amorphous HfO2 on amorphous Al2O3, Al atom (bonded to 1 H at 1.64 Å and 3 O at 1.74 to 1.78 Å; bonded to the added H; 0.2 Å into the amorphous Al2O3 from the interface) at an O vacancy with added H (charge -1; 0.3 Å into the amorphous HfO2 from the interface) in a stack
functional: PBEsol ΔSCF on HSE06 geometries
remark: atoms' shifts narrowly missed their lab check; one small model of the interface; includes a wider rearrangement of the stack; the frozen core made Al's shifts 12% off in test molecules
Al 2p core-level shift with respect to the mean binding energy in the interior of a-Al$_2$O$_3$ without the defect: -0.38 eV
Al 2p initial-state shift with respect to the average binding energy in the interior of the amorphous Al$_2$O$_3$ without the defect: 0.04 eV
screening contribution to the Al 2p binding-energy shift with respect to the average inside the a-Al$_2$O$_3$ without the defect: -0.42 eV